Simulation summary

Y2Pd4GaSn3 (space group C222) / rev-vdW-DF2 / D(E) averaged from about 0.4 eV below to about 0.4 eV above E_F 0.523 states/eV per atom
orthorhombic CrRu2 (space group Pnma), (100) surface, 5.1 Å slab / DFT (r2SCAN) / surface formation energy 3.0 J m-2